DFT results

Ga2Au2SSe3 [No. 156] / r2SCAN+rVV10 (remark: doubtful) / density of states at the Fermi energy: 0.156 states/eV per atom